DFT results

| compound | symmetry | functional | mixing enthalpy with respect to Imm2 Cd$_3$SSeTe and Imm2 Hg$_3$SSeTe [meV per atom] |
|---|---|---|---|
| CdHg$_5$S$_2$Se$_2$Te$_2$ | C2, no. 5 | r2SCAN | -7.692 |